First-principles data

PBE gives Ag5CuSn2 (space group Pmm2) (-1.2% uniaxial strain along [100]) a volume of 18.6 Å^3/atom.
PBE+D3(BJ) gives La2AlAs3 (space group P-6m2) (at 2 GPa) a mean density of states in a window of roughly ±0.2 eV centred on E$_F$ of 0.512 states/eV per atom.
PET-OMat-S (machine-learned potential) predicts that YAlN2 (space group I41/amd) has a volume of 12.0 Å^3/atom.
LDA gives In2AlN3 (space group P-3m1) (at 4 GPa) a theoretical minimum direct energy gap of 1.595 eV.
PBEsol gives Zn2GeSiN4 (space group P21) (-1.5% biaxial strain in the (001) plane) a ΔE vs. the undeformed cell of 5.975 meV/atom and a mean in-plane stress σ$_∥$ (positive = tensile) of -5.803 GPa.
rev-vdW-DF2 predicts that monoclinic MoNbSe$_4$ (space group P2$_1$/m) (remark: doubtful: it includes the strain energy of another functional's geometry) has a ΔH$_f$ of -0.68 eV/atom.
PBEsol gives cubic ZrSiO$_4$ (zirconium silicate) (space group F$\bar{4}$3m) an incompressibility of 108 GPa. In the lab, ZrSiO4 (zircon, I41/amd) shows a bulk modulus of 227 GPa (single crystal, 298 K, assumed K' of 6.5; data considered anomalous, high-pressure X-ray diffraction).
MEAM (force field) gives cubic CuZr$_3$ (space group Pm$\bar{3}$m) (-1.5% uniaxial strain along [111]) a volume of 20.1 Å^3/atom.